DFT results

With r2SCAN meta-GGA, we obtain for yttrium niobate (space group P2/c) an electron effective mass m* of 1.99 m_0. Calculations on MgCu₂SiTe₄ (space group I4̄) with DFT (PBEsol) yield a theoretical density of 5.265 g/cm³, a nearest-neighbor distance averaged over all atoms of 2.572 Å, an a of 6.006 Å, a c lattice constant of 12.07 Å and a mean bond length between the Cu site and its 4 nearest neighbours of 2.558 Å.